Computed values

SevenNet-l3i5 (machine-learned potential) predicts that the point defect P_{Ge} (site 1 of 6) in SnGe3Si (space group Cm, #8) (1 of 18 replaced) has an energy of substitution of 0.03 eV. HSEsol gives the (10-10) surface of YbNiAl (space group P-62m) (5.7 Å film) (remark: doubtful) an electronic DOS in a window of about ±0.2 eV centered on the Fermi energy of 0.374 states/eV per atom. GFN1-xTB (tight binding) gives Nb2MoWS6Se2 (space group P1, #1) a volume per atom of 16.8 Å³ per atom. DFT-PBEsol predicts that the neutral point defect V_{Hf} in Ca2HfIr3 (space group P63/mmc, #194) (calculated in a cell of 36 atoms) has an electronic DOS in a window of about ±0.4 eV centered on the Fermi energy of 0.694 states/eV per atom. optB88-vdW predicts that SnSi7C8 (space group Pmm2) (remark: doubtful: it includes the strain energy of another functional's geometry) has an enthalpy of formation of -0.14 eV/atom. DFT-r2SCAN predicts that a neutral V vacancy in TaNb4VC3 (space group P1) (36-atom cell) has an electronic DOS in a window of about ±0.4 eV centered on the Fermi energy of 0.478 states/eV per atom. DFT-PBEsol predicts that the neutral point defect V_{Te} in Y5SnTe4 (space group I4/m, #87) (30-atom supercell, referenced to the pure elements) has a formation energy of 3.63 eV. MACE-MPA-0 (machine-learned potential) predicts that CoPt3Ni2 (100) (space group C2/m, #12) (d_slab = 12.9 Å) has an E_surf of 1.60 J/m².